With r2SCAN, we obtain for Al2PAs (space group P3m1, #156) (uniaxially strained by +3% along [0001], zero transverse strain) an average nearest-neighbour interatomic distance of 2.423 Å, a min. P–1NN distance of 2.409 Å and a largest P–ligand distance in the first coordination shell of 2.426 Å. Calculations on Y2GeS (space group I-42d, #122) (constrained to the In2GeS lattice) with r2SCAN yield an average nearest-neighbour interatomic distance of 2.612 Å and an average distance from the Y site to its 4 nearest neighbors of 2.624 Å. With r2SCAN, we obtain for CrAg3S4 (space group P-43m, #215) (constrained to the CrAg3Se4 lattice) an average nearest-neighbour interatomic distance of 2.343 Å and an average distance from the S site to its 4 nearest neighbors of 2.478 Å. Calculations on ZrGe2O6 (space group P-31m) (+4.5% shear strain between [11-20] and [0001]) with r2SCAN yield an average nearest-neighbour interatomic distance of 1.901 Å, a min. Zr–1NN distance of 2.076 Å and a largest Zr–ligand distance in the first coordination shell of 2.155 Å. Calculations on calcium peroxide (space group Cmcm, #63) (constrained to the SrO2 lattice) with PBEsol yield an average nearest-neighbour interatomic distance of 1.813 Å and an average distance from the Ca site to its 8 nearest neighbors of 2.522 Å. With PBEsol, we obtain for ZnInCd3 (space group Cm, #8) (constrained to the ZnInGa3 lattice) an average nearest-neighbour interatomic distance of 2.584 Å and an average first-shell bond length around the Cd site of 2.741 Å. With r2SCAN, we obtain for spinel cadmium aluminate (space group Fd-3m, #227) ([110], [001] shear strain component = +4.5%) an average nearest-neighbour interatomic distance of 1.957 Å, a min. Al–1NN distance of 1.918 Å and a largest Al–ligand distance in the first coordination shell of 1.963 Å. Calculations on ZnN6 (space group P21/c, #14) (biaxially strained by +1.5% in the (100) plane, cell otherwise fixed) with r²SCAN+D3(BJ) yield an average nearest-neighbour interatomic distance of 1.279 Å, a min. Zn–1NN distance of 1.981 Å and a largest Zn–ligand distance in the first coordination shell of 2.036 Å. With r2SCAN, we obtain for Sc3CuO6 (space group P-1, #2) (biaxially strained by +3% in the (010) plane, cell otherwise fixed) an average nearest-neighbour interatomic distance of 1.971 Å, a min. Sc–1NN distance of 2.075 Å and a largest Sc–ligand distance in the first coordination shell of 2.359 Å. Calculations on Ruddlesden-Popper strontium orthotitanate (space group I4/mmm, #139) ([100], [001] shear strain component = +4.5%) with r2SCAN yield an average nearest-neighbour interatomic distance of 2.110 Å, a min. Ti–1NN distance of 1.944 Å and a largest Ti–ligand distance in the first coordination shell of 1.986 Å. With r2SCAN, we obtain for Nb3W2Al (space group P4/mmm, #123) (constrained to the V3W2Al lattice) an average nearest-neighbour interatomic distance of 2.646 Å and an average distance from the Nb site to its 14 nearest neighbors of 2.833 Å. Calculations on TiSeTe (space group C2/m, #12) (constrained to the HfSeTe lattice) with r²SCAN+rVV10 yield an average nearest-neighbour interatomic distance of 2.657 Å and an average distance from the Ti site to its 6 nearest neighbors of 2.709 Å. With r2SCAN, we obtain for VRuFe4 (space group F-43m, #216) (constrained to the TaRuFe4 lattice) (remark: doubtful) an average nearest-neighbour interatomic distance of 2.537 Å and an average distance from the V site to its 16 nearest neighbors of 2.846 Å. Calculations on BaAg2SiS2Te2 (space group C2) (+2.4% biaxial strain in the (001) plane, other dimensions held) with HSE06 yield an average nearest-neighbour interatomic distance of 2.511 Å, a min. Si–1NN distance of 2.119 Å and a largest Si–ligand distance in the first coordination shell of 2.119 Å. Calculations on 1T-HfSe2 (space group P-3m1) (+1% uniaxial strain along [0001], other dimensions held) with r²SCAN+D3(BJ) yield an average nearest-neighbour interatomic distance of 2.663 Å, a min. Hf–1NN distance of 2.663 Å and a largest Hf–ligand distance in the first coordination shell of 2.663 Å. Calculations on ZrWSe4 (space group P2/m, #10) (constrained to the ZrTiSe4 lattice) with rVV10 yield an average nearest-neighbour interatomic distance of 2.644 Å and an average distance from the W site to its 6 nearest neighbors of 2.629 Å. With r2SCAN, we obtain for Rh2CuGa (space group Fm-3m) (on the lattice of Rh2CuSn) an average nearest-neighbour interatomic distance of 2.665 Å and an average distance from the Ga site to its 8 nearest neighbors of 2.665 Å. With r2SCAN, we obtain for La2NiSb (space group Amm2, #38) (constrained to the Sc2NiSb lattice) an average nearest-neighbour interatomic distance of 2.576 Å and an average first-shell bond length around the La site of 2.950 Å. Calculations on Ru3Sb (space group P63/mmc) with r2SCAN yield an average nearest-neighbour interatomic distance of 2.724 Å, a cell length a of 5.635 Å, a lattice parameter c of 4.383 Å and an average distance from the Ru site to its 12 nearest neighbors of 2.772 Å. Calculations on AgAl3 (space group Pmmm, #47) (constrained to the NiAl3 lattice) with r2SCAN yield an average nearest-neighbour interatomic distance of 2.647 Å and an average distance from the Ag site to its 12 nearest neighbors of 2.708 Å. Calculations on NbNiCu2 (space group P4mm, #99) (constrained to the MoNiCu2 lattice) with r2SCAN yield an average nearest-neighbour interatomic distance of 2.489 Å and an average distance from the Nb site to its 12 nearest neighbors of 2.670 Å. With r2SCAN, we obtain for BN (space group F-43m) (+2% uniaxial strain along [001], other dimensions held) an average nearest-neighbour interatomic distance of 1.574 Å, a min. B–1NN distance of 1.574 Å and a largest B–ligand distance in the first coordination shell of 1.574 Å. Calculations on Pd5Al3 (space group Cmmm) (on the lattice of Ni5Al3) with r2SCAN yield an average nearest-neighbour interatomic distance of 2.423 Å and an average first-shell bond length around the Pd site of 2.546 Å. Calculations on LaAgSi (space group I41md, #109) (constrained to the LaZnSi lattice) with r2SCAN yield an average nearest-neighbour interatomic distance of 2.713 Å and an average distance from the Ag site to its 3 nearest neighbors of 2.461 Å. With r2SCAN, we obtain for Ta5Rh (space group P4/mmm, #123) (biaxially strained by +2% in the (001) plane, cell otherwise fixed) an average nearest-neighbour interatomic distance of 2.849 Å, a min. Ta–1NN distance of 2.825 Å and a largest Ta–ligand distance in the first coordination shell of 3.323 Å. With r2SCAN, we obtain for α-zinc diphosphide (uniaxially strained by -2.25% along [001], zero transverse strain) an average nearest-neighbour interatomic distance of 2.216 Å, a min. Zn–1NN distance of 2.319 Å and a largest Zn–ligand distance in the first coordination shell of 2.374 Å. Calculations on wolframite InTaO4 (space group P2/c) (+6.75% shear strain between [100] and [010]) with r2SCAN yield an average nearest-neighbour interatomic distance of 1.952 Å, a min. In–1NN distance of 2.091 Å and a largest In–ligand distance in the first coordination shell of 2.343 Å. Calculations on InAl3N4 (space group R3m, #160) (biaxially strained by +3.6% in the (0001) plane, cell otherwise fixed) with PBEsol yield an average nearest-neighbour interatomic distance of 1.940 Å, a min. In–1NN distance of 2.103 Å and a largest In–ligand distance in the first coordination shell of 2.201 Å. Calculations on Sr2AuP (space group Fm-3m, #225) with r2SCAN yield an average nearest-neighbour interatomic distance of 3.255 Å, a cell length a of 7.518 Å and an average distance from the Sr site to its 8 nearest neighbors of 3.255 Å. Calculations on InSiS3 (space group P-31m) (+1% biaxial strain in the (0001) plane, other dimensions held) with HSE06+D3 yield an average nearest-neighbour interatomic distance of 2.243 Å, a min. In–1NN distance of 2.672 Å and a largest In–ligand distance in the first coordination shell of 2.672 Å. Calculations on PbHgSTe (space group Pmm2, #25) (constrained to the CdHgSTe lattice) with r2SCAN yield an average nearest-neighbour interatomic distance of 2.639 Å and an average distance from the Pb site to its 4 nearest neighbors of 2.761 Å. With r2SCAN, we obtain for magnesium selenide (space group R3m, #160) (uniaxially strained by +1.6% along [1-100], zero transverse strain) an average nearest-neighbour interatomic distance of 2.583 Å, a min. Se–1NN distance of 2.582 Å and a largest Se–ligand distance in the first coordination shell of 2.593 Å.